Simulation summary

ωB97X-D3(BJ) run on gaseous InMe2(iBu)⁻, doublet, anion of: isobutyldimethylindium finished: zero-point energy E_ZP = 5.164 eV
ωB97X-D3(BJ) run on gaseous MoMeCl⁺, quartet, cation of: chloro(methyl)molybdenum finished: zero-point energy E_ZP = 0.958 eV, lowest normal-mode frequency (harmonic) = 110 cm-1, highest harmonic vibrational frequency = 3145 cm-1
ωB97X-D3(BJ) run on gaseous RuH2(PF3)4⁻, doublet, anion of: dihydridotetrakis(trifluorophosphine)ruthenium finished: zero-point energy E_ZP = 1.546 eV
ωB97X-D3(BJ) run on gaseous Nb(NEt2)3⁻, quartet, anion of: tris(diethylamido)niobium finished: zero-point energy E_ZP = 11.218 eV
ωB97X-D3(BJ) run on gaseous Ti(NMe2)(OH), name: (dimethylamido)(hydroxo)titanium finished: zero-point energy E_ZP = 2.557 eV
ωB97X-D3(BJ) run on gaseous InH2(NHtBu)⁺, doublet, cation of: (tert-butylamido)dihydridoindium finished: zero-point energy E_ZP = 4.076 eV
ωB97X-D3(BJ) run on gaseous ScEtCl2, name: dichloro(ethyl)scandium finished: zero-point energy E_ZP = 1.791 eV
ωB97X-D3(BJ) run on gaseous Ni(CNMe)⁺, doublet, cation of: (methyl isocyanide)nickel finished: zero-point energy E_ZP = 1.301 eV, lowest normal-mode frequency (harmonic) = 147 cm-1, highest harmonic vibrational frequency = 3198 cm-1
ωB97X-D3(BJ) run on gaseous HI⁻, doublet, in loosely held pieces, anion of: hydrogen iodide finished: zero-point energy E_ZP = 0.037 eV, vibrational frequency (harmonic) = 590 cm-1
ωB97X-D3(BJ) run on gaseous TiF3⁻, singlet, anion of: titanium trifluoride finished: zero-point energy E_ZP = 0.126 eV
ωB97X-D3(BJ) run on gaseous As(CF3)2⁻, singlet, anion of: bis(trifluoromethyl)arsenic finished: zero-point energy E_ZP = 0.735 eV
ωB97X-D3(BJ) run on gaseous C2H6, name: ethane finished: zero-point energy E_ZP = 2.043 eV, lowest normal-mode frequency (harmonic) = 306 cm-1, highest harmonic vibrational frequency = 3139 cm-1
ωB97X-D3(BJ) run on gaseous SiCl⁺, singlet, cation of: chlorosilylidyne radical finished: zero-point energy E_ZP = 0.043 eV, vibrational frequency (harmonic) = 689 cm-1
ωB97X-D3(BJ) run on gaseous H2CS, name: thioformaldehyde finished: zero-point energy E_ZP = 0.683 eV
ωB97X-D3(BJ) run on gaseous Se(OH)(OEt)⁺, doublet, cation of: ethoxo(hydroxo)selenium finished: zero-point energy E_ZP = 2.302 eV
ωB97X-D3(BJ) run on gaseous ZrF3⁺, singlet, cation of: zirconium trifluoride finished: zero-point energy E_ZP = 0.173 eV